| Crystal | Case | Method | Remark | Electronic contribution to the reaction energy [eV] | Reaction free energy ΔG(T = 200 °C, pi = 1 bar for each gas) [eV] | Reaction free energy ΔG(T = 300 °C, pi = 1 bar for each gas) [eV] | Reaction free energy ΔG(T = 400 °C, pi = 1 bar for each gas) [eV] |
|---|---|---|---|---|---|---|---|
| reaction ZrCp2Cl2(g) + 2 SiH4(g) → ZrSi2(s) + 2 CpH(g) + 2 H2(g) + 2 HCl(g) | - | r2SCAN+rVV10//rev-vdW-DF2 | this method missed its lab check, putting depositions too far uphill | 3.48 | 1.56 | 1.18 | 0.79 |
| reaction Cu(hfac)2(g) + 3 AlH3(N(CH3)3)(g) → CuAl(s) + 2 AlH2(hfac)(g) + 3 N(CH3)3(g) + 5/2 H2(g) | hfac: hexafluoroacetylacetonate | RPBE//rev-vdW-DF2 | this method missed its lab check, putting depositions too far uphill | -3.68 | -6.09 | -6.55 | -7.01 |
| conversion of 5 Mo(CO)6 and 3 SiH3N(CH3)2 gas molecules into one formula unit of solid Mo5Si3 plus 3 CH3NCH2, 30 CO and 6 H2 in the gas phase | - | optB88-vdW//rev-vdW-DF2 | this method missed its lab check, putting depositions too far uphill | 26.73 | 3.86 | -0.41 | -4.64 |
| reaction MoOCl4(g) + 3 HCOOH(g) → Mo(s) + 3 CO2(g) + 4 HCl(g) + H2O(g) | - | optB88-vdW//rev-vdW-DF2 | this method missed its lab check, putting depositions too far uphill | 1.05 | -1.73 | -2.23 | -2.73 |
| reaction Ti(N(CH3)2)3Cp(g) + 2 SiH4(g) → TiSi2(s) + C2H4(g) + 3 HCN(g) + 6 CH4(g) | - | r2SCAN+rVV10//rev-vdW-DF2 | this method missed its lab check, putting depositions too far uphill | 0.67 | -4.28 | -5.30 | -6.30 |
| reaction 3 Ni(CH2CHCH2)2(g) + AlCl3(g) + 9/2 H2(g) → Ni3Al(s) + 6 CH3CHCH2(g) + 3 HCl(g) | - | optB88-vdW//rev-vdW-DF2 | this method missed its lab check, putting depositions too far uphill | -3.46 | -3.97 | -4.20 | -4.41 |
| reaction 5/3 Ni2Al3(s) + NiCl2(g) → 13/3 NiAl(s) + 1/3 [AlCl3]2(g) | - | rev-vdW-DF2 | this method missed its lab check, putting depositions too far uphill | -4.34 | -3.83 | -3.72 | -3.62 |
| reaction IrCp(CO)2(g) + 1/2 H2(g) → Ir(s) + CpH(g) + 2 CO(g) | - | r2SCAN+rVV10//rev-vdW-DF2 | this method missed its lab check, putting depositions too far uphill | 1.28 | 0.16 | -0.07 | -0.29 |
| reaction Ni(dmap)2(g) + 5 AlH3(N(CH3)3)(g) → NiAl3(s) + 2 AlH2(dmap)(g) + 5 N(CH3)3(g) + 11/2 H2(g) | dmap: 1-dimethylamino-2-propoxide | rev-vdW-DF2 | this method missed its lab check, putting depositions too far uphill | -3.92 | -8.19 | -9.00 | -9.83 |
| reaction Rh(EtCp)(CO)2(g) + 0.4565 (CH3)3CNH2(g) → Rh(s) + 1.196 cyclo[C(CHCH3)CHCHCHCH](g) + 2 HCHO(g) + 0.4565 HCN(g) | - | optB88-vdW//rev-vdW-DF2 | this method missed its lab check, putting depositions too far uphill | 3.53 | 1.63 | 1.30 | 0.96 |
| reaction 2 RuCl4(g) + 11 AlH(CH3)2(g) → Ru2Al3(s) + 8 AlH(CH3)Cl(g) + 3/2 H2(g) + 14 CH3(g) | - | r2SCAN+rVV10//rev-vdW-DF2 | this method missed its lab check, putting depositions too far uphill | 4.25 | -3.07 | -4.38 | -5.66 |
| reaction Ru(PhEt)(chd)(g) + 5/2 (CH3)3CNH2(g) → Ru(s) + 43/4 C2H4(g) + 5/2 HCN(g) | PhEt: ethylbenzene, chd: 1,3-cyclohexadiene | optB88-vdW//rev-vdW-DF2 | this method missed its lab check, putting depositions too far uphill | 11.33 | 2.44 | 0.81 | -0.81 |
| reaction Ni(EtCp)2(g) + 5 CH3CH2OH(g) → Ni(s) + 5 CH3CHO(g) + 7 C2H4(g) | - | optB88-vdW//rev-vdW-DF2 | this method missed its lab check, putting depositions too far uphill | 5.35 | -0.26 | -1.26 | -2.25 |
| reaction Co(tmeda)Cl2(g) + 5/2 Al(CH3)2Cl(g) → CoAl(s) + 3/2 AlCl3(g) + 9/2 C2H2(g) + 2 HCN(g) + 10 H2(g) | tmeda: tetramethylethylenediamine | RPBE//rev-vdW-DF2 | this method missed its lab check, putting depositions too far uphill | 14.07 | 2.67 | 0.80 | -1.09 |
| reaction Al(CH3CH(CH2)CH3)3(g) + 1/3 [CuI]3(g) → Cu(s) + Al(CH3CH(CH2)CH3)2I(g) + CH3C(CH2)CH3(g) + 1/2 H2(g) | - | r2SCAN+rVV10//rev-vdW-DF2 | this method missed its lab check, putting depositions too far uphill | -0.35 | -1.30 | -1.47 | -1.64 |
| the reaction Mo((CH3)3CN)2(N(CH3)2)2(g) + N2H4(g) → MoN(s) + 2 CH3C(CH2)CH3(g) + 4 HCN(g) + 7 H2(g) + 1/2 N2(g) | - | rev-vdW-DF2 | this method missed its lab check, putting depositions too far uphill | 7.56 | -2.00 | -3.59 | -5.19 |
| the reaction Pt(CH3)2(cod)(g) + 10 H2O(g) → Pt(s) + 10 CO(g) + 19 H2(g) | cod: 1,5-cyclooctadiene | RPBE//rev-vdW-DF2 | this method missed its lab check, putting depositions too far uphill | 15.93 | 0.61 | -1.75 | -4.14 |
| reaction 5 Ti(CH3)Cl3(g) + 27/2 Si2Cl6(g) + 5/2 H2(g) → Ti5Si3(s) + 24 SiCl4(g) + 5 CH4(g) | - | rev-vdW-DF2 | this method missed its lab check, putting depositions too far uphill | -3.83 | -6.70 | -7.28 | -7.83 |
| gas–solid reaction Ni(CH2CHCH2)2(g) + 2 SiH3CH3(g) → NiSi2(s) + 3 C2H4(g) + C2H2(g) + 4 H2(g), written per Ni(CH2CHCH2)2 molecule | - | rev-vdW-DF2 | this method missed its lab check, putting depositions too far uphill | 2.33 | -1.10 | -1.73 | -2.36 |
| reaction Ta(CH3)3Cl2(g) + H2(g) + NH3(g) → TaN(s) + 3 CH4(g) + 2 HCl(g) | - | RPBE//rev-vdW-DF2 | this method missed its lab check, putting depositions too far uphill | -2.23 | -3.12 | -3.29 | -3.46 |
| reaction 6 Mo2N(s) + (CH3)2NNH2(g) → 2 Mo2C(s) + 8 MoN(s) + 4 H2(g) | - | optB88-vdW//rev-vdW-DF2 | not checked against measurements | -3.21 | -5.23 | -5.47 | -5.71 |
| the reaction Co(iPr-amd)2(g) + 3/2 chd(g) → Co(s) + 21/2 C2H4(g) + 4 HCN(g) | chd: 1,3-cyclohexadiene, iPr-amd: N,N'-diisopropylacetamidinate | optB88-vdW//rev-vdW-DF2 | this method missed its lab check, putting depositions too far uphill | 12.06 | 1.34 | -0.65 | -2.61 |
| net deposition reaction MoI4 (g) + 8 SiH3Cl (g) -> MoSi2 (s) + 4 SiCl2 (g) + 2 SiI2 (g) + 12 H2 (g) | - | optB88-vdW//rev-vdW-DF2 | this method missed its lab check, putting depositions too far uphill | 4.93 | -0.84 | -1.90 | -2.98 |
| the reaction Co(iPr-dad)2(g) + 2 SiH3Cl(g) → CoSi2(s) + 2 iPr-dad(g) + 2 H2(g) + 2 HCl(g) | iPr-dad: 1,4-diisopropyl-1,4-diazabutadiene | RPBE//rev-vdW-DF2 | this method missed its lab check, putting depositions too far uphill | -0.32 | -2.38 | -2.78 | -3.17 |
| the reaction Ti(CH3)2Cp2(g) + 17 AlH(CH3)2(g) → Al3Ti(s) + 2 AlCp(g) + 12 Al(CH3)3(g) + 17/2 H2(g) | - | RPBE//rev-vdW-DF2 | this method missed its lab check, putting depositions too far uphill | -6.05 | -7.15 | -7.43 | -7.70 |
| reaction 22 TiSi(s) + Ti(CH3)2Cp2(g) → 11 TiSi2(s) + 12 TiC(s) + 8 H2(g) | - | rev-vdW-DF2 | this method missed its lab check, putting depositions too far uphill | -6.25 | -11.98 | -12.78 | -13.58 |